With PBEsol on HSE06 geometries, we obtain for the beryllium-lithium pair (BeGa–LiGa) in beta-gallium sesquioxide (charge 0, spin 1/2, on the Ga site with 4 O at a mean 1.84 Å and the Ga site with 4 O at a mean 1.84 Å, about C1 symmetry, nucleus: Ga with 4 O at 1.82 to 1.86 Å, 3.14 Å from the atom with the most spin) a ⁶⁹Ga quadrupole coupling constant of 18.3 MHz and a spin density integrated over the atom's Voronoi cell of -0.002 electrons. With HSE, we obtain for Ir on Ga's site in wurtzite GaN in P63mc (charge -1, spin 3/2, about C3v symmetry, nucleus: Ga with 4 N at 1.90 to 1.96 Å, 3.19 Å from the atom with the most spin, mean of 6 alike) a ⁶⁹Ga quadrupole coupling constant of -13.2 MHz, an EFG asymmetry (V_xx − V_yy)/V_zz of 0.16, a spin density integrated over the atom's Voronoi cell of 0.017 electrons and a d contribution to the site's PAW-sphere spin magnetisation of 0.006 electrons.